First-principles data

compound	method	remark	formation energy when neutral (Mo-rich, with V from bcc V) [eV]	formation energy when neutral (S-rich, with V from bcc V) [eV]
V in place of S in free-standing 2H-MoS2 (monolayer)	rev-vdW-DF2	a lower bound, as the guest's own compounds aren't counted; not checked against measurements	2.70	4.04